Calculated properties

Q: What does r2SCAN give for NaCdGe (Imm2)?
A: The Drude plasma frequency is 3.23 eV, the rms Fermi velocity ⟨v_F²⟩^(1/2) is 5.73 ×10⁵ m/s, the ρλ is 28.8 ×10⁻¹⁶ Ω m², the minimum plasma frequency is 2.93 eV, the largest principal value of ωp is 3.58 eV and the resistivity × MFP along the best axis is 21.4 ×10⁻¹⁶ Ω m².